B diffusion along the coincidence interface of Cu(111) with bcc Ta(110), coincidence lattice with 14:10 surface cells, θ = 10.2°, ε(Ta) = 3.1%, -2.7% by r²SCAN (remark: this method missed its lab check; an idealized interface) => activation energy including any defect formation (along [-101]) 1.45 eV, activation energy including any defect formation (along [1-21]) 1.45 eV, activation energy in the easiest direction minus the bulk's 0.49 eV, activation energy in the easiest direction minus the bulk's, plus the segregation energy -1.38 eV
La diffusion along the Σ5 (210)[001] symmetric tilt grain boundary in fcc Rh by RPBE (remark: the same calculation in r2SCAN missed its lab check) => activation energy including any defect formation (along [001]) 3.06 eV, activation energy including any defect formation (along [1-20]) 3.71 eV
Al diffusion along the Σ11 (113)[1-10] symmetric tilt grain boundary in bcc Mo by r²SCAN (remark: this method missed its lab check) => activation energy including any defect formation (along [1-10]) 1.95 eV, activation energy including any defect formation (along [33-2]) 3.03 eV, activation energy in the easiest direction minus the bulk's -2.50 eV, activation energy in the easiest direction minus the bulk's, plus the segregation energy -2.97 eV
O diffusion in the Σ9 symmetric tilt grain boundary of fcc Cu with (114) boundary plane and [11̄0] tilt axis by r²SCAN (remark: this method missed its lab check) => activation energy including any defect formation (along [1-10]) 0.48 eV, activation energy including any defect formation (along [22-1]) 1.11 eV, activation energy in the easiest direction minus the bulk's -0.12 eV, activation energy in the easiest direction minus the bulk's, plus the segregation energy -0.81 eV
Ir diffusion in bulk hcp Ru by r²SCAN (remark: this method missed its lab check) => activation energy including any defect formation 5.39 eV
diffusion of phosphorus along the Σ3 (112)[11̄0] symmetrical tilt grain boundary in face-centered cubic iridium by GGA-PBEsol (remark: the same calculation in r2SCAN missed its lab check) => activation energy including any defect formation (along [1-10]) 1.22 eV, activation energy including any defect formation (along [11-1]) 2.89 eV, activation energy in the easiest direction minus the bulk's -1.37 eV, activation energy in the easiest direction minus the bulk's, plus the segregation energy -2.60 eV
titanium diffusion along the coincidence-site-lattice interface between iridium (111) and nitrogen-terminated TiN(111), coincidence-site match of 16:13 surface cells, θ = 13.9°, TiN strain 0.8%, 0.8% by r²SCAN (remark: this method missed its lab check; an idealized interface) => activation energy including any defect formation (along [-101]) 2.36 eV, activation energy including any defect formation (along [1-21]) 2.36 eV, activation energy in the easiest direction minus the bulk's -2.08 eV, activation energy in the easiest direction minus the bulk's, plus the segregation energy -3.44 eV
Zn diffusion along the coincident-site Cu(111)/Si₃N₄(0001) heterointerface (β-Si₃N₄), coincidence-site match of 9:1 surface cells, θ = 0°, Si₃N₄ strain -0.3%, -0.3% by RPBE (remark: the same calculation in r2SCAN missed its lab check; an idealized interface) => activation energy including any defect formation (along [-101]) 1.41 eV, activation energy including any defect formation (along [1-21]) 1.41 eV
Sn diffusion along the coincidence interface of Cu(111) with O-terminated α-quartz SiO2(0001), matched at 4:1 surface cells, rotated by 0°, SiO2 strained by 2.8% and 2.8% by GGA-PBEsol (remark: the same calculation in r2SCAN missed its lab check; an idealized interface) => activation energy including any defect formation (along [-101]) 1.47 eV, activation energy including any defect formation (along [1-21]) 1.47 eV, activation energy in the easiest direction minus the bulk's -0.31 eV, activation energy in the easiest direction minus the bulk's, plus the segregation energy -1.12 eV
rhenium diffusion along the coincidence-site-lattice interface between rhodium (111) and titanium-terminated TiN(111), coincidence-site match of 16:13 surface cells, θ = 13.9°, TiN strain -0.4%, -0.4% by GGA-PBEsol (remark: the same calculation in r2SCAN missed its lab check; an idealized interface; metastable, as the host can rebuild around the defect; not relaxed in its magnetic state) => activation energy including any defect formation (along [-101]) 4.40 eV, activation energy including any defect formation (along [1-21]) 4.40 eV, activation energy in the easiest direction minus the bulk's -0.43 eV, activation energy in the easiest direction minus the bulk's, plus the segregation energy -0.25 eV
Zr diffusion along the coincidence interface of Cu(001) with TiN(001), coincidence-site match of 13:9 surface cells, θ = 33.7°, TiN strain 1.5%, 1.5% by GGA-PBEsol (remark: the same calculation in r2SCAN missed its lab check; an idealized interface) => activation energy including any defect formation (along [110]) 1.87 eV, activation energy including any defect formation (along [-110]) 1.87 eV
interphase-boundary diffusion of C along coincidence-matched Cu(111)/Al-terminated α-Al₂O₃(0001), coincidence-site match of 13:4 surface cells, θ = 13.9°, Al₂O₃ strain -4.2%, -4.2% by r²SCAN (remark: this method missed its lab check; an idealized interface; the cell's two interfaces act on each other across the thin layer) => activation energy including any defect formation (along [-101]) 0.77 eV, activation energy including any defect formation (along [1-21]) 0.77 eV